Computed values

| formula | space group | system | theory | remark | result |
|---|---|---|---|---|---|
| Co2CaSiGe | I4mm, tetragonal | V_Ca^0 defect, 25-atom cell, from the pure elements | mBEEF | doubtful: it includes the strain energy of another functional's geometry | formation energy 3.46 eV |
| C40 niobium disilicide | - | - | GGA-PBEsol | - | DOS near EF (about ±0.4 eV) 0.330 states/eV per atom |